[r2SCAN] Ca3Pd5Al2 in P4/mbm: average QTAIM charge of Ca = 1.38 e, average QTAIM charge of Pd = -1.50 e, average QTAIM charge of Al = 1.68 e
[r2SCAN] tetragonal Ir2TiCaGe in I-4m2, no. 119: average QTAIM charge of Ca = 1.42 e, average QTAIM charge of Ti = 1.46 e, average QTAIM charge of Ir = -1.51 e, average QTAIM charge of Ge = 0.15 e